Computed values

Q: What does PBEsol give for Ag1 Cu3 Pd2 [I4/mmm]?
A: The electronic density of states near the Fermi level (within about 0.4 eV) is 0.313 states/eV per atom, the G<sub>H</sub> is 45.20 GPa, the Young's modulus E in the Hill approximation is 124.5 GPa, the C11 is 280.4 GPa, the C12 is 66.60 GPa and the C13 is 160.0 GPa.

Q: What does r²SCAN give for Ni5 Pt7 [Pmm2] (-2% (010) biaxial strain)?
A: The electronic density of states near the Fermi level (within about 0.4 eV) is 0.840 states/eV per atom, the DOS spin polarization near E<sub>F</sub> is -39.59 % and the maximum atom-resolved spin moment is 1.075 μB.